Calculated properties

We ran learned potential, on a structure that it relaxed and DFT didn't on the (0001) face of YAlTe (P-3m1) (slab: large) and found that its E_ads(S) from an ML potential on its own relaxed geometry without DFT relaxation is -0.80 eV and its ΔE_H* − ΔE_S* (ML potential, geometry relaxed by the same potential and not by DFT) is 0.57 eV. When the (310) face of ScHf9N12 (P2/m) (slab: large) is calculated with learned potential, on a structure that it relaxed and DFT didn't, the E_ads(S) from an ML potential on its own relaxed geometry without DFT relaxation is -1.67 eV.